{"compound": "Cs2Ni2PuS4", "space_group": "C2/m", "method": "r²SCAN", "formation energy from the elements [eV atom⁻¹]": -1.28}
{"compound": "Sc2PtSi2", "space_group": "P4/mbm", "method": "r²SCAN", "formation energy from the elements [eV atom⁻¹]": -1.12}
{"compound": "Sr2AgGa3", "space_group": "Pmm2", "method": "r²SCAN", "formation energy from the elements [eV atom⁻¹]": -0.48}
{"compound": "C19H16O2", "space_group": "P21", "method": "r2SCAN+rVV10", "formation energy from the elements [eV atom⁻¹]": -0.07}
{"compound": "NaBa2Ni3O6", "space_group": "C2/m", "method": "r2SCAN+U", "formation energy from the elements [eV atom⁻¹]": -1.80}
{"compound": "Ba2PdAu3", "space_group": "Pmm2", "method": "r²SCAN", "formation energy from the elements [eV atom⁻¹]": -0.76}
{"compound": "Gd3MgO", "space_group": "Pm-3m", "method": "r²SCAN", "formation energy from the elements [eV atom⁻¹]": -1.24}
{"compound": "Pd2PoO4", "space_group": "I41/a", "method": "r²SCAN", "formation energy from the elements [eV atom⁻¹]": -0.78}